Relaxed structures from a DFT study of interstitial Li at the As core of the perfect 60° dislocation in GaAs (F-43m)

They can include metastable forms and reference structures, such as a clean host or a free molecule. Learned potentials proposed many of the starting structures, and made any amorphous part.

The defect in the dipole's cell (As288Ga288Li, charge -1), relaxed in r2SCAN:
577
Lattice="18.9511 -19.7375 -0.8986 22.6495 19.7375 0.508 0 0 16.0337" pbc="T T T"
As 24.82 -0.431 -0.231
As 23.016 -3.708 0.004
Ga 18.335 -2.877 -0.007
Ga 25.324 -2.869 0.005
Ga 23.183 -6.17 0.135
As 16.093 -3.75 0.077
As 20.646 -16.859 0.202
Ga 23.021 -16.023 0.202
As 23.189 -13.558 0.23
As 25.607 -10.275 0.226
Ga 20.928 -9.452 0.216
As 20.874 -6.991 0.156
As 27.959 -6.919 0.202
Ga 16.267 -6.194 0.215
As 30.344 -3.435 0.178
Ga 16.124 -16.037 0.261
As 16.278 -13.583 0.319
Ga 25.552 -12.763 0.251
Ga 18.58 -12.74 0.259
As 18.624 -10.284 0.259
Ga 27.953 -9.434 0.271
Ga 30.302 -5.983 0.28
Ga 14.066 -9.487 0.374
As 14.009 -7.058 0.375
As 11.783 -10.295 0.506
Ga 11.641 -3.065 0.474
Ga 32.879 -2.738 0.497
As 11.173 -0.637 0.495
Ga 9.468 -6.382 0.623
As 7.157 -7.053 0.724
As 40.435 -0.436 0.656
As 33.521 -0.319 0.722
Ga 35.924 0.44 0.675
As 9.457 -3.995 0.751
As 36.468 2.866 0.83
Ga 5.173 -2.855 0.871
Ga 1.198 0.444 1.043
Ga 32.135 3.96 1.006
Ga 34.442 7.033 0.956
As 5.71 -0.438 1.067
Ga 8.123 0.346 1.085
As 8.821 2.75 1.14
As 32.13 6.352 1.06
As 29.898 3.111 1.16
Ga 27.562 7.076 1.249
Ga 29.812 10.274 1.163
Ga 11.354 3.481 1.31
As 11.316 6.019 1.264
Ga 13.655 6.936 1.344
As 13.66 9.452 1.282
As 27.52 9.497 1.262
Ga 25.331 13.592 1.341
Ga 25.452 3.741 1.412
As 18.413 6.158 1.417
As 25.314 6.188 1.355
Ga 20.718 6.987 1.41
As 20.673 9.447 1.381
Ga 16.005 10.277 1.356
Ga 22.976 10.284 1.354
As 23.029 12.74 1.381
As 16.066 12.762 1.357
Ga 18.424 13.56 1.399
As 25.507 16.044 1.416
As 16.268 2.849 1.486
As 23.215 2.861 1.509
Ga 18.572 3.696 1.506
As 18.626 16.022 1.457
Ga 20.995 16.866 1.466
As 14.478 -0.522 1.621
As 21.361 -0.439 1.749
Ga 16.711 0.41 1.691
Ga 23.62 0.42 1.731
As 28.274 -0.356 1.774
As 19.518 -3.715 2.017
Ga 21.797 -2.879 1.979
Ga 30.282 0.884 2.033
As 26.607 -3.654 2.051
Ga 14.951 -2.932 2.076
Ga 28.956 -2.764 2.117
As 17.204 -16.885 2.25
Ga 19.535 -16.023 2.215
Ga 22.039 -12.733 2.235
As 22.093 -10.268 2.222
Ga 24.424 -9.452 2.22
As 17.418 -7.012 2.22
As 24.39 -6.977 2.155
Ga 19.699 -6.17 2.151
Ga 26.718 -6.132 2.182
As 19.71 -13.564 2.255
Ga 15.179 -12.735 2.336
As 29.119 -10.31 2.296
Ga 17.482 -9.461 2.268
As 31.478 -6.883 2.314
As 15.198 -10.298 2.363
Ga 12.873 -6.29 2.408
As 12.779 -3.874 2.417
Ga 10.638 -9.531 2.535
Ga 33.856 -6.117 2.457
As 34.023 -3.638 2.505
As 10.613 -7.13 2.595
Ga 36.453 -2.863 2.568
As 36.985 -0.434 2.668
Ga 39.357 0.418 2.669
Ga 6.069 -6.21 2.754
Ga 8.447 -3.092 2.802
Ga 32.574 0.716 2.766
As 6.151 -3.778 2.854
Ga 35.461 3.778 2.855
As 35.539 6.204 2.938
As 2.275 -0.413 3.039
As 33.17 3.076 2.978
As 9.038 -0.728 3.105
Ga 4.647 0.442 3.072
As 5.202 2.866 3.102
Ga 7.645 3.626 3.141
Ga 30.994 7.109 3.089
As 30.964 9.513 3.144
Ga 28.766 3.905 3.179
As 7.759 6.115 3.162
As 28.715 6.314 3.236
Ga 10.136 6.904 3.247
As 12.678 2.72 3.338
Ga 12.489 10.33 3.267
Ga 26.393 10.307 3.282
As 26.422 12.743 3.329
As 26.601 2.914 3.421
Ga 14.998 3.648 3.448
As 14.883 6.129 3.369
As 21.887 6.161 3.418
Ga 17.212 6.972 3.409
Ga 24.165 7.008 3.365
As 17.183 9.446 3.368
As 24.114 9.457 3.35
Ga 19.511 10.267 3.385
As 19.574 12.731 3.4
Ga 21.9 13.567 3.395
Ga 24.432 16.893 3.436
Ga 13.151 0.261 3.49
As 19.776 2.861 3.532
Ga 22.05 3.705 3.5
As 22.1 16.025 3.458
As 17.911 -0.441 3.735
Ga 20.172 0.416 3.721
Ga 27.048 0.496 3.728
As 24.821 -0.43 3.776
As 23.016 -3.708 4.01
Ga 18.347 -2.877 4.005
Ga 25.324 -2.868 4.013
Ga 23.183 -6.17 4.143
As 16.11 -3.752 4.097
As 20.644 -16.859 4.211
Ga 23.02 -16.023 4.211
As 23.188 -13.558 4.239
As 25.606 -10.274 4.235
Ga 20.928 -9.452 4.223
As 20.874 -6.991 4.163
As 27.958 -6.918 4.212
Ga 16.271 -6.196 4.227
As 30.343 -3.434 4.186
Ga 16.125 -16.039 4.267
As 16.279 -13.585 4.324
Ga 25.551 -12.763 4.26
Ga 18.58 -12.741 4.267
As 18.624 -10.285 4.266
Ga 27.952 -9.432 4.281
Ga 30.301 -5.982 4.289
Ga 14.07 -9.494 4.386
As 14.019 -7.071 4.391
Ga 11.639 -3.022 4.419
As 11.13 -0.652 4.404
As 11.786 -10.296 4.514
Ga 32.879 -2.738 4.506
Ga 9.47 -6.378 4.626
As 7.159 -7.054 4.731
As 40.434 -0.435 4.664
As 33.522 -0.319 4.73
Ga 35.924 0.44 4.683
As 9.47 -3.995 4.75
As 36.468 2.865 4.838
Ga 5.159 -2.855 4.884
Ga 1.197 0.444 5.049
Ga 32.135 3.959 5.015
Ga 34.442 7.033 4.965
As 5.701 -0.44 5.079
Ga 8.115 0.343 5.078
As 8.817 2.746 5.146
As 32.13 6.352 5.068
As 29.898 3.11 5.168
Ga 29.812 10.275 5.172
Ga 11.354 3.463 5.3
As 11.316 6.009 5.268
Ga 13.652 6.933 5.35
Ga 27.562 7.077 5.258
As 13.659 9.45 5.29
As 27.52 9.497 5.27
Ga 25.326 13.591 5.35
Ga 25.453 3.742 5.42
As 18.41 6.154 5.425
As 25.315 6.188 5.364
Ga 20.715 6.984 5.418
As 20.671 9.445 5.389
Ga 16.004 10.276 5.364
Ga 22.974 10.282 5.362
As 23.026 12.739 5.39
As 16.066 12.761 5.365
Ga 18.424 13.56 5.407
As 25.497 16.042 5.427
As 16.262 2.841 5.489
As 23.217 2.861 5.518
Ga 18.565 3.691 5.512
As 18.626 16.022 5.464
Ga 20.995 16.866 5.473
As 14.452 -0.536 5.581
Ga 16.684 0.397 5.688
Ga 23.627 0.421 5.742
As 21.371 -0.439 5.761
As 28.272 -0.356 5.783
As 19.528 -3.716 6.027
Ga 21.804 -2.88 5.989
Ga 30.281 0.883 6.042
As 26.605 -3.654 6.06
Ga 14.936 -2.926 6.08
Ga 28.955 -2.763 6.126
Ga 19.535 -16.023 6.224
Ga 22.038 -12.733 6.244
As 22.091 -10.267 6.231
Ga 24.423 -9.451 6.23
As 17.425 -7.015 6.229
As 24.388 -6.976 6.164
Ga 19.704 -6.172 6.161
Ga 26.716 -6.131 6.191
As 17.202 -16.883 6.26
As 19.709 -13.563 6.265
Ga 15.183 -12.745 6.344
As 29.12 -10.314 6.304
Ga 17.485 -9.463 6.277
As 31.478 -6.884 6.322
As 15.206 -10.312 6.368
Ga 12.869 -6.278 6.406
As 12.756 -3.864 6.385
Ga 10.638 -9.532 6.542
Ga 33.856 -6.118 6.465
As 34.024 -3.638 6.514
As 10.613 -7.132 6.599
Ga 36.455 -2.863 6.577
As 36.986 -0.434 6.677
Ga 39.359 0.419 6.679
Ga 6.069 -6.211 6.759
Ga 8.452 -3.096 6.793
Ga 32.573 0.715 6.774
As 6.153 -3.779 6.858
Ga 35.461 3.777 6.863
As 35.54 6.202 6.946
As 2.268 -0.413 7.049
As 33.17 3.075 6.986
As 9.045 -0.73 7.089
Ga 4.637 0.441 7.079
As 5.2 2.865 7.11
Ga 7.644 3.624 7.145
Ga 30.994 7.109 7.097
Ga 28.766 3.904 7.188
As 7.759 6.113 7.17
As 28.715 6.313 7.245
Ga 10.137 6.899 7.25
As 30.964 9.512 7.152
As 12.676 2.712 7.336
Ga 12.489 10.328 7.275
Ga 26.392 10.306 7.29
As 26.422 12.742 7.336
As 26.6 2.913 7.429
As 14.881 6.126 7.375
As 21.885 6.16 7.426
Ga 17.209 6.97 7.416
Ga 24.164 7.007 7.372
As 17.182 9.444 7.376
As 24.112 9.456 7.358
Ga 19.509 10.265 7.394
As 19.571 12.73 7.408
Ga 21.897 13.566 7.403
Ga 24.423 16.892 7.445
Ga 13.141 0.249 7.454
As 19.773 2.859 7.538
Ga 14.994 3.644 7.451
Ga 22.047 3.704 7.507
As 22.094 16.024 7.467
As 17.911 -0.444 7.73
Ga 20.17 0.414 7.725
Ga 27.047 0.495 7.739
As 24.82 -0.43 7.789
As 23.016 -3.707 8.023
Ga 18.347 -2.878 8.008
Ga 25.324 -2.868 8.024
As 16.111 -3.755 8.093
As 20.645 -16.859 8.22
Ga 23.02 -16.024 8.218
As 23.188 -13.558 8.248
As 25.606 -10.275 8.244
Ga 20.927 -9.451 8.234
As 20.874 -6.99 8.175
As 27.958 -6.919 8.22
Ga 16.273 -6.197 8.233
Ga 23.182 -6.17 8.154
As 30.344 -3.435 8.194
Ga 16.124 -16.038 8.279
As 16.278 -13.583 8.338
Ga 25.552 -12.764 8.268
Ga 18.579 -12.74 8.277
As 18.623 -10.283 8.278
Ga 27.952 -9.435 8.289
Ga 30.301 -5.983 8.297
Ga 14.074 -9.509 8.385
As 14.026 -7.09 8.375
Ga 11.638 -3.023 8.393
As 11.129 -0.65 8.398
As 11.786 -10.3 8.521
Ga 32.879 -2.738 8.514
Ga 9.469 -6.379 8.627
As 7.157 -7.055 8.737
As 9.469 -3.995 8.749
As 40.435 -0.436 8.675
As 33.522 -0.319 8.739
Ga 35.924 0.44 8.692
As 36.468 2.865 8.847
Ga 5.155 -2.858 8.883
Ga 32.135 3.958 9.023
Ga 34.442 7.03 8.972
As 5.697 -0.443 9.083
Ga 8.111 0.338 9.054
Ga 1.199 0.444 9.062
As 32.129 6.35 9.076
As 8.815 2.74 9.151
As 29.898 3.109 9.177
Ga 29.811 10.273 9.178
Ga 11.35 3.46 9.293
As 11.316 6.006 9.274
Ga 27.561 7.075 9.266
As 13.659 9.448 9.298
As 27.519 9.495 9.278
Ga 25.451 3.74 9.429
As 18.409 6.153 9.432
As 25.313 6.187 9.372
Ga 13.652 6.93 9.355
Ga 20.715 6.983 9.426
As 20.67 9.444 9.397
Ga 16.003 10.275 9.372
Ga 22.973 10.281 9.37
As 23.024 12.738 9.397
As 16.066 12.76 9.374
Ga 18.424 13.559 9.416
Ga 25.324 13.589 9.356
As 25.494 16.041 9.433
As 16.261 2.838 9.494
As 23.214 2.86 9.526
Ga 18.563 3.69 9.518
As 18.626 16.021 9.474
Ga 20.995 16.866 9.484
As 14.466 -0.538 9.564
Ga 16.693 0.394 9.684
As 21.358 -0.439 9.773
As 28.273 -0.357 9.792
Ga 23.618 0.42 9.753
As 19.518 -3.714 10.039
Ga 21.797 -2.879 10
As 26.606 -3.655 10.069
Ga 14.956 -2.921 10.079
Ga 28.956 -2.765 10.134
Ga 30.282 0.883 10.05
Ga 19.535 -16.023 10.233
As 22.092 -10.268 10.24
Ga 24.423 -9.452 10.238
As 17.418 -7.01 10.242
As 24.389 -6.977 10.173
Ga 19.699 -6.169 10.172
Ga 26.717 -6.133 10.199
As 17.203 -16.884 10.269
As 19.71 -13.563 10.273
Ga 22.038 -12.733 10.253
As 29.121 -10.317 10.312
Ga 17.481 -9.459 10.288
As 31.478 -6.885 10.33
As 12.797 -3.924 10.314
Ga 15.18 -12.737 10.357
As 15.199 -10.3 10.385
Ga 12.881 -6.329 10.392
Ga 10.635 -9.537 10.548
Ga 33.855 -6.118 10.474
As 34.023 -3.639 10.522
As 10.611 -7.137 10.601
Ga 36.454 -2.863 10.586
As 36.985 -0.434 10.686
Ga 39.357 0.419 10.688
Ga 6.06 -6.221 10.764
Ga 8.425 -3.13 10.786
Ga 32.574 0.715 10.783
As 6.129 -3.791 10.864
Ga 35.461 3.778 10.872
As 33.17 3.076 10.995
As 35.539 6.204 10.955
As 8.953 -0.748 11.1
As 2.276 -0.413 11.06
Ga 4.65 0.441 11.091
As 5.202 2.865 11.119
Ga 7.644 3.622 11.15
Ga 30.993 7.106 11.105
Ga 28.765 3.902 11.196
As 7.76 6.111 11.178
As 30.961 9.509 11.159
As 12.675 2.733 11.344
As 28.713 6.312 11.253
Ga 10.139 6.895 11.258
Ga 12.489 10.327 11.283
Ga 26.389 10.302 11.298
As 26.415 12.737 11.344
Ga 13.193 0.301 11.429
As 26.6 2.912 11.437
As 14.883 6.128 11.384
As 21.884 6.158 11.435
Ga 17.212 6.97 11.424
Ga 24.162 7.004 11.381
As 17.183 9.445 11.384
As 24.11 9.453 11.366
Ga 19.51 10.265 11.402
As 19.573 12.73 11.417
Ga 21.9 13.566 11.413
As 19.77 2.858 11.547
Ga 15.003 3.649 11.458
Ga 22.045 3.702 11.516
As 22.099 16.024 11.477
Ga 24.431 16.892 11.457
As 17.887 -0.443 11.746
Ga 20.154 0.413 11.74
Ga 27.047 0.494 11.746
As 24.82 -0.431 11.795
As 23.015 -3.708 12.031
Ga 18.338 -2.876 12.023
Ga 25.324 -2.869 12.031
As 16.095 -3.743 12.112
As 11.142 -0.723 12.126
As 20.645 -16.859 12.228
Ga 23.021 -16.023 12.227
Ga 20.928 -9.452 12.242
As 20.874 -6.991 12.182
As 27.959 -6.92 12.228
Ga 16.265 -6.189 12.246
Ga 23.183 -6.17 12.161
As 30.344 -3.435 12.203
Ga 16.124 -16.038 12.286
As 16.278 -13.583 12.345
As 23.189 -13.558 12.256
Ga 25.552 -12.765 12.276
Ga 18.579 -12.74 12.285
As 18.623 -10.284 12.285
As 25.607 -10.276 12.251
Ga 27.953 -9.435 12.296
Ga 30.302 -5.983 12.305
Ga 11.639 -3.132 12.264
Ga 14.068 -9.491 12.406
As 14.011 -7.064 12.405
As 11.783 -10.296 12.53
Ga 32.879 -2.739 12.522
Ga 9.463 -6.391 12.631
As 7.152 -7.059 12.743
As 9.457 -4.004 12.747
As 40.435 -0.435 12.682
As 33.521 -0.319 12.747
Ga 35.923 0.44 12.7
Ga 5.166 -2.854 12.901
As 36.468 2.865 12.856
Ga 32.135 3.959 13.032
Ga 34.442 7.033 12.981
As 5.715 -0.439 13.099
Ga 8.136 0.349 13.114
Ga 1.199 0.444 13.069
As 32.129 6.352 13.085
As 8.82 2.749 13.162
As 29.898 3.11 13.185
Ga 29.81 10.269 13.186
Ga 11.353 3.458 13.315
As 11.32 6.005 13.286
Ga 27.561 7.074 13.274
As 13.66 9.45 13.306
As 27.518 9.494 13.286
Ga 25.452 3.74 13.437
As 18.408 6.151 13.442
As 25.313 6.186 13.381
Ga 13.655 6.933 13.366
Ga 20.715 6.982 13.435
As 20.671 9.443 13.406
Ga 16.005 10.276 13.38
Ga 22.974 10.281 13.379
As 23.027 12.738 13.407
As 16.066 12.761 13.382
Ga 18.424 13.56 13.424
Ga 25.328 13.59 13.367
As 25.502 16.042 13.446
As 16.256 2.84 13.507
As 23.214 2.86 13.534
Ga 18.564 3.687 13.529
As 18.626 16.022 13.482
Ga 20.995 16.866 13.492
As 14.389 -0.512 13.622
Ga 16.664 0.395 13.705
As 21.362 -0.44 13.777
As 28.273 -0.357 13.799
Ga 23.62 0.42 13.758
As 19.518 -3.715 14.046
Ga 21.798 -2.88 14.007
As 26.606 -3.655 14.077
Ga 14.921 -2.921 14.095
Ga 28.956 -2.764 14.143
Ga 30.281 0.884 14.059
Ga 19.535 -16.023 14.241
As 22.093 -10.268 14.247
Ga 24.424 -9.452 14.246
As 17.419 -7.012 14.247
As 24.389 -6.977 14.181
Ga 19.7 -6.17 14.179
Ga 26.718 -6.133 14.207
As 17.203 -16.884 14.277
As 19.71 -13.563 14.281
Ga 22.039 -12.733 14.261
As 29.121 -10.315 14.32
Ga 17.483 -9.461 14.295
As 31.479 -6.884 14.338
Li 11.791 -1.44 14.301
Ga 15.18 -12.738 14.364
As 15.2 -10.301 14.393
Ga 12.847 -6.295 14.423
As 12.724 -3.86 14.378
Ga 33.856 -6.118 14.482
As 34.023 -3.638 14.531
Ga 10.635 -9.536 14.558
As 10.594 -7.134 14.616
Ga 36.454 -2.863 14.594
As 36.985 -0.434 14.694
Ga 39.358 0.419 14.695
Ga 6.077 -6.207 14.776
Ga 8.477 -3.09 14.814
Ga 32.574 0.715 14.792
As 6.173 -3.772 14.873
Ga 35.461 3.778 14.881
As 33.17 3.076 15.003
As 35.539 6.204 14.964
As 9.075 -0.718 15.141
As 2.274 -0.413 15.066
Ga 4.646 0.443 15.098
As 5.203 2.866 15.127
Ga 30.993 7.107 15.114
Ga 7.646 3.625 15.166
Ga 28.766 3.903 15.204
As 7.76 6.114 15.186
As 30.961 9.511 15.169
As 28.714 6.313 15.262
Ga 10.138 6.899 15.267
Ga 12.49 10.328 15.291
Ga 26.395 10.309 15.307
As 12.686 2.758 15.379
As 26.6 2.913 15.446
As 14.887 6.139 15.395
As 21.886 6.161 15.443
Ga 17.216 6.976 15.434
Ga 24.165 7.008 15.389
As 17.185 9.449 15.393
As 24.115 9.458 15.375
Ga 19.513 10.268 15.411
As 19.574 12.732 15.425
As 26.428 12.746 15.353
Ga 21.9 13.567 15.421
Ga 15.015 3.665 15.477
Ga 22.048 3.704 15.524
As 22.099 16.024 15.485
Ga 24.429 16.893 15.465
Ga 13.236 0.354 15.62
As 19.772 2.86 15.556
Ga 20.16 0.414 15.739
As 17.892 -0.442 15.75
Ga 27.048 0.495 15.754
